formula & space group & system & theory & electronic DOS in a window of about ±0.4 eV centered on the Fermi energy [states/eV per atom] \\
\hline
Li3Pb & Fm-3m & neutral H interstitial, 32-atom cell & DFT-PBEsol & 0.306 \\